Simulation summary

## the intermediate in the aqueous cleavage of the Si-O bond of Si(NH2)3-OSiH3 (a cluster model of silicon oxynitride) by OH⁻, 3 further explicit waters, etchant at 1 mol/L, associative path; at this point: adduct
B3LYP-D4/C-PCM results
Si–O(leaving group) distance: 1.804 Å

## methyl-terminated OSG (SiCOH) with Me/Si ≈ 0.67 (Si₂₇C₁₈O₄₅H₅₄ cell), reaction Si-O + NH3 → Si-NH2 + H-O of one molecule with one Si-O bond, single typical site: bond length 1.63 Å, Si under attack with 3 O and 1 C neighbors, departing O with 2 Si neighbors and a bond angle of 148°
PBE0-D3(BJ) on r2SCAN+rVV10 geometries results
remark: the glass is a bond-switching model
calculated Eg (Γ point, unreacted cell without the molecule): 7.88 eV
calculated Eg (supercell, Γ, pre-reaction complex): 6.98 eV
calculated transition-state band gap at Γ: 7.00 eV
calculated band gap Eg of the simulation cell (Γ point, product): 6.71 eV

## amorphous In-Ga-Zn-O (In:Ga:Zn = 1:1:2), O atom (bonded to 2 Ga and 1 Zn at 1.83 to 1.93 Å), pristine, quenched model 5
r2SCAN results
remark: such values missed their lab check; a learned potential made the glass
nuclear quadrupole coupling constant C_Q of ¹⁷O: 4.73 MHz
asymmetry parameter η of the electric field gradient tensor: 0.39

## α-germanium(II) selenide (space group Pnma), As(Ge) center, growth conditions chosen to minimise the dopant's formation energy, chemical potentials of -0.16 eV (As) and 0 eV (Ge) referenced to the elements
r2SCAN+rVV10 with HSE06 band edges results
remark: not checked against measurements
E_f(q = +1, EF = E_VBM): 0.32 eV
E_f(q = 0, EF = E_VBM): 1.37 eV
E_f(q = -1, EF = E_VBM): 2.19 eV
formation energy (EF = Eg/2): 1.00 eV